DFT results

DFT (r2SCAN) predicts that a two-dimensional (2D) nanosheet of HfZrTiSe6 (+2.4% equibiaxial in-plane strain) has a calculated direct band gap of 0.564 eV.
DFT (PBE) gives BaSrTiSnO6 in Pmmm (+2.4% biaxial strain in the (100) plane) a calculated direct band gap of 2.940 eV.
SCAN predicts that LiBiHf2O6 in No. 12 (biaxial ε_∥ = -1.6%, (001) plane) has a calculated direct band gap of 3.301 eV.
DFT (LDA) predicts that Cu2GaAlO4 in No. 164 (lattice fixed to that of Cu2InAlO4) has a calculated direct band gap of 1.290 eV.